crystal & space group & system & method & remark & result & expt. \\
\hline
VPt3 & Pm-3m & at 6 GPa & PBEsol & - & electronic DOS in a window of about ±0.2 eV centered on the Fermi energy 1.039 states/eV per atom; average v_F 2.561 10⁵ m/s; spin polarisation of the electronic states near the Fermi level 73.40 %; maximum atom-resolved spin moment 1.374 Bohr magnetons & VPt3 (phase not stated) at ambient pressure: ordered moment 1 μB (for V, 1.7 K, atomically ordered) \\
LuScTl2Se4 & P2/m & - & PBEsol & - & bulk modulus B 48 GPa & - \\
CoIr5Si3 & I-4m2 & - & HSE06 & - & electronic DOS in a window of about ±0.2 eV centered on the Fermi energy 0.352 states/eV per atom & - \\
RhRu6 & R-3m & - & HSE06 & - & E_f 0.12 eV/atom & - \\
CrPt6As & P4/mmm & - & PET-OMat-S (machine-learned potential) & - & C44 31.28 GPa; ν_H 0.398; isotropic aggregate V_P 3.548 km s⁻¹; transverse wave speed c_T in a polycrystalline solid 1.461 km s⁻¹; elastic-constant Debye temperature T_D 197.4 K & - \\
MoInO2 & R-3m & - & TASK & - & electronic DOS in a window of about ±0.2 eV centered on the Fermi energy 0.419 states/eV per atom; average v_F 6.190 10⁵ m/s & - \\
CaBiSbB2O7 & R3 & - & PBEsol & doubtful & hole effective mass (harmonic mean over directions) 3.006 m_0 & - \\
Sr4Ni3Sb & Pmm2 & - & HSE06 & - & electronic DOS in a window of about ±0.2 eV centered on the Fermi energy 0.334 states/eV per atom & - \\
Ca2Ti2O5 & P4/mmm & - & vdW-DF3-opt2 & - & volume per atom 12.1 A^3/atom & - \\
C7H5NS5 & P-1 & -1% uniaxial strain along [100] & HISS & - & calculated minimum direct energy gap 2.167 eV & - \\
Ba2SnTe3 & C2/c & -1.5% biaxial strain in the (001) plane & HSE06 & - & d_max from Ba to its first coordination shell 3.517 Å; out-of-plane strain normal to (001) 0.992 % & - \\
Sn2Pb13Si & P3m1 & - & HSE06 & - & calculated electronic band gap 0.00 eV & - \\
Ti2Co3NiSiGe3 & P1 & -2% uniaxial strain along [100] & r²SCAN & - & lattice constant a 5.076 Å; lattice parameter b 5.192 Å; c-axis length 5.646 Å; volumetric mass density 7.211 g/cm^3; average nearest-neighbor distance ⟨d_NN⟩ 2.333 Å; minimum first-shell coordination distance d_min of Ti 2.753 Å & - \\
TiAu4 & I4/m & -1% biaxial strain in the (001) plane & r²SCAN & - & volume per atom 16.9 A^3/atom & - \\
Ag2LaSbTe3S & Pm & - & r²SCAN & - & E_f -0.69 eV/atom & - \\
MnCoSi & P-62m & - & PBEsol & - & E_f -0.46 eV/atom & - \\
zirconium monosulfide & P4/nmm & +2% uniaxial strain along [100], other dimensions held & PBEsol & - & calculated electronic band gap 0.00 eV & unstrained ZrS (NaCl type, Fm-3m): band gap 0 eV (a metal, no gap) \\
Ca2Ni4AgAs3 & P-4m2 & - & r2SCAN+rVV10 & - & E_f -0.58 eV/atom & - \\
SrRu2O6 & P63/mcm & - & PBEsol+U & - & volume per atom 13.6 A^3/atom & - \\
C7H7NO2Te4 & P21/c & - & PBEsol+D3(BJ) & - & hole effective mass (harmonic mean over directions) 1.398 m_0 & - \\
Ba4CdO5 & I4/m & - & MACE-MPA-0 (machine-learned potential) & - & E_f -2.27 eV/atom & - \\
KH2PO3Se & Cm & - & MACE-MPA-0 (machine-learned potential) & - & volume per atom 16.1 A^3/atom & - \\
Ti8Si2C3N & Cm & +4.5% shear strain between [001] and [010] & TASK & - & electronic DOS in a window of about ±0.4 eV centered on the Fermi energy 0.408 states/eV per atom & - \\
Fe2Co5Ni2Si & P4/mmm & - & PBEsol+DMFT & - & calculated electronic band gap 0.00 eV & - \\